DFT results

## VO2F in C2/c
r2SCAN+U+rVV10 results
formation energy per atom: -2.40 eV per atom

## La11AgAl6B60 in P4/mmm
r2SCAN results
shear modulus G: 111 GPa
E-modulus: 268 GPa

## Cs2WO(O2)F4 in Cmc21
r2SCAN+rVV10 results
computed band gap: 3.65 eV

## Yb2Ta4C5 in P-3m1
r2SCAN results
atomic volume: 13.3 Å3/atom

## SrZnOTe in P6_3mc
HSEsol results
magnetization M: 0.00 μ_B/atom

## Sr2RuTaO6 in P2_1/c
r2SCAN results
atomic volume: 12.6 Å3/atom

## CoCu2Ga7 in P4/mnc, slab: large
RPBE results
remark: +0.86 eV on another face
RPBE adsorption energy difference ΔE_H − ΔE_CO: 1.52 eV

## Ag2HfS3 in P31m, Cl dopant on a S site (Cl_S)
a hydrogen-like model (on r2SCAN+rVV10's band mass) results
remark: a hydrogen-like estimate
dopant donor level below the CBM: 0.03 eV
trap depth of the deepest defect level, relative to the nearest band edge: 0.03 eV

## ordered K0.5Na0.5BTeO5 in C2
r2SCAN results
atomic volume: 10.7 Å3/atom

## Mg9Be in Pmmn
HSE06 results
computed band gap: 0.00 eV

## millerite (NiS), (11-20) surface plane
r2SCAN results
work function Φ: 5.60 eV

## Li2ZnF4 in R-3, (10-10) surface plane
r2SCAN results
surface energy: 0.43 J/m^2

## ordered ScGa0.5Al0.5O3 in P2_1/c
r2SCAN results
formation energy per atom: -3.24 eV per atom

## TiTaP2 in R-3m
r2SCAN results
ρ_calc: 7.37 g cm⁻³
E_hull (compound itself excluded from the hull): 588 meV/atom
crystal binding energy relative to isolated atoms: 5.44 eV per atom
D(EF): 0.35 per eV per atom

## Au2SiS3 in P21/c
r2SCAN+rVV10 results
formation energy per atom: -0.32 eV per atom

## NaCa2YTe4 in P2/m
HSE06 results
computed band gap: 1.46 eV

## Gd16MnSi7O40 in P1
r2SCAN results
shear modulus G: 55 GPa
E-modulus: 145 GPa

## AgBiCu15Ga8Al7Te32 in P1, (1-10) surface plane
r2SCAN results
surface energy: 0.33 J/m^2

## C15 ScFe2
r2SCAN results
shear modulus G: 65 GPa
E-modulus: 165 GPa

## AgAl5Te2Se6 in P2
r2SCAN+rVV10 results
bulk modulus K: 42 GPa

## Zr5Hg2Pb2C2N2 in P-3m1
r2SCAN results
magnetization M: 0.00 μ_B/atom

## Cs3K2Mg4F13 in I4/mmm
r2SCAN+rVV10 results
weighted surface energy of the Wulff shape: 0.34 J/m^2
fractional area of the dominant set of symmetry-equivalent faces on the Wulff polyhedron: 60 %
flatness of the Wulff construction: 2.98
elongation ratio of the Wulff shape: 1
formation energy of a 5-nanometer particle: -3.472 eV per atom

## TiCo6Ge6 in P6/mmm
r2SCAN results
atomic volume: 12.6 Å3/atom

## Ca5Ag2Sn4 in Pbam, (100) surface plane
r2SCAN results
surface energy: 0.71 J/m^2